Computed values

Formula, Symmetry, Case, Method, Remark, Result
tetragonal ordered Zr0.5Ti0.5NiGe2, P4mm, pressurized to 20 GPa, MS0, -, electronic DOS in a window of about ±0.2 eV centered on the Fermi energy 0.600 states/eV per atom
monoclinic BaCaLaNbO6, Cm, -, DFT (PBEsol), -, electron effective mass m* 1.62 m₀
tetragonal ordered ZnS0.5Se0.5, P-4m2, pressurized to 3 GPa, Stillinger-Weber (force field), -, lowest zone-center optical phonon frequency (negative if imaginary) 78.09 cm⁻¹
Ti3N, R-3c, -, GFN1-xTB (tight binding), -, modulus of rigidity (Hill average) 66.73 GPa; Young's modulus (Voigt–Reuss–Hill average) 178.7 GPa; c11 268.9 GPa; c12 143.5 GPa; c13 138.0 GPa; c33 283.9 GPa
rhombohedral Ti-Cd compound Ti3Cd2, R-3m, fixed Ti3Al2 cell, WC, -, magnetic moment 0.42 μB per atom
tetragonal scandium nickel silicide ScNi2Si2, I4/mmm, -, DFT (r2SCAN), -, electron-phonon resistivity at 300 K 16.1 uOhm cm
InGaS2, Pmn21, -, DFT-LDA, without LO-TO splitting, highest-frequency Γ mode without LO–TO splitting 367 cm⁻¹
rhombohedral sodium rhodium chloride NaRhCl6, R-3, -, DFT (PBEsol), -, lowest zone-center optical phonon frequency (negative if imaginary) 78.24 cm⁻¹
tetragonal ordered ZnS0.4Se0.2Te0.4, I-4m2, -, DFT (PBEsol), doubtful, ε(0) 10.8
tetragonal Al3N2As, I-4m2, fixed Al3N2P cell, DFT (PBEsol), -, computed electronic band gap 0.00 eV
orthorhombic cobalt molybdenum nitride Co3MoN4, Pmn2_1, -, HISS, doubtful: it relaxed to a cell whose proportions differ from the given one's by over 8%, electronic DOS in a window of about ±0.4 eV centered on the Fermi energy 0.232 states/eV per atom
rhombohedral Ba-Pt-Zn-In compound BaPtZnIn, R3m, -, DFT (PBEsol), -, electronic DOS in a window of about ±0.2 eV centered on the Fermi energy 0.501 states/eV per atom; average Fermi velocity 4.784 10⁵ m/s; modulus of rigidity (Hill average) 18.19 GPa; Young's modulus (Voigt–Reuss–Hill average) 49.23 GPa; c11 103.3 GPa; c12 56.55 GPa
LaPdSi, P63/mmc, -, DFT-LDA, -, electronic DOS in a window of about ±0.2 eV centered on the Fermi energy 0.909 states/eV per atom
ZrIrCoAl, F-43m, -, HISS, -, electronic DOS in a window of about ±0.2 eV centered on the Fermi energy 0.195 states/eV per atom; spin polarization around the Fermi energy 100 %; maximum spin magnetic moment on a single atom 1.665 μB
TiCuZnAl, Pmmm, -, PET-OMAD-S (machine-learned potential), without LO-TO splitting, highest-frequency Γ mode without LO–TO splitting 341 cm⁻¹
tetragonal magnesium gallium tin nitride MgGa2SnN4, I-42m, -, PET-OMAD-S+D3(BJ) (machine-learned potential), -, average volume per atom 12.4 Å3/atom